Calculations on CaZn₂Cl₆ (C2/m, monoclinic) with r2SCAN+rVV10 shifted to the HSE06 gap yield a long-wavelength refractive index of 1.71, an electronic part of the relative permittivity (εel) of 2.91, a real part of the complex refractive index at 589 nm of 1.73, an optical birefringence (λ → ∞) of 0.012, a birefringence (λ = 589 nm) of 0.013 and a constringence of 43.